DFT results

OH-terminated amorphous SiO$_2$ (4.1 OH nm⁻²), tetrakis(dimethylamido)hafnium adsorbed on a full inhibitor layer of 1,2,4-triazole (bound by triazole + OH* → C2H2N3* + H2O; 3.4 per nm²), in-plane cell area 1.45 nm² | optB88-vdW//r2SCAN+rVV10 (remark: not checked against measurements; one patch of a glass that a learned potential made; the slab has a lower form) | non-dissociative adsorption energy (negative if bound): -1.27 eV
clean W(110) surface, (cyclopentadienyl)tris(dimethylamido)hafnium adsorbed on a full inhibitor layer of benzaldehyde (bound by benzaldehyde → C7H5O* + ½ H2; 2.0 per nm²), in-plane cell area 1.48 nm² | r2SCAN+rVV10 (remark: not checked against measurements) | non-dissociative adsorption energy (negative if bound): -1.00 eV
clean Ru(0001) surface, bis(2,4-dimethylpentadienyl)ruthenium adsorbed on a full inhibitor layer of butanethiol (bound by BuSH → C4H9S* + ½ H2; 5.7 per nm²), in-plane cell area 1.57 nm² | rev-vdW-DF2//r2SCAN+rVV10 (remark: not checked against measurements) | non-dissociative adsorption energy (negative if bound): -0.48 eV
OH-terminated amorphous Al$_2$O$_3$ (7.2 OH nm⁻²), Mo(CO)6 adsorbed on a full inhibitor layer of (dimethylamino)trimethylsilane (bound by SiMe3(NMe2) + H* → SiC3H9* + C2H7N; 2.7 per nm²), less one molecule per cell,, in-plane cell area 1.11 nm² | HSE06-D3(BJ)//r2SCAN+rVV10 (remark: not checked against measurements; one patch of a glass that a learned potential made; the slab has a lower form) | non-dissociative adsorption energy (negative if bound): -0.75 eV
a-Si$_3$N$_4$ with an areal density of 4.3 per nm² for NH$_2$ and 4.3 per nm² for NH, bis(ethylcyclopentadienyl)ruthenium adsorbed on a full inhibitor layer of butyltrihydroxysilane (bound by Si(nBu)(OH)3 + NH2* → SiC4H11O3* + NH3; 3.4 per nm²), less one molecule per cell,, in-plane cell area 1.16 nm² | optB88-vdW//r2SCAN+rVV10 (remark: not checked against measurements; one patch of a glass that a learned potential made; the reference layer relaxed to a lower form; the slab has a lower form) | non-dissociative adsorption energy (negative if bound): -1.63 eV